r2SCAN+D3(BJ) predicts that Sn3GeS2Se6 (Pm, No. 6) (remark: doubtful) has a hole effective mass mh* harmonically averaged over directions of 0.497 m_0.
DFT-r2SCAN gives SrAgPO4 (Cmcm) a hole effective mass mh* harmonically averaged over directions of 1.517 m_0 and a highest Γ-point phonon frequency of the simulation cell of 1059 cm-1.